Calculated properties

With transition-state theory on PBEsol, we obtain for one Ir adatom on strained Al(111) (εxx = εyy = +3%) (remark: not checked against measurements; the adatom is metastable, as it's lower once it enters or rearranges the surface; it's partly embedded in the top layer; the prefactor is assumed, and may be tenfold off; only a scale, as the barrier is under 3 kT) a rate per path of the adatom exchange mechanism with a surface-layer atom at 25 °C of 6e+12 s⁻¹, a rate per path of the adatom exchange mechanism with a surface-layer atom at 100 °C of 7.5e+12 s⁻¹, a rate per path of the adatom exchange mechanism with a surface-layer atom at 250 °C of 1.1e+13 s⁻¹ and a rate per path of the adatom exchange mechanism with a surface-layer atom at 400 °C of 1.4e+13 s⁻¹.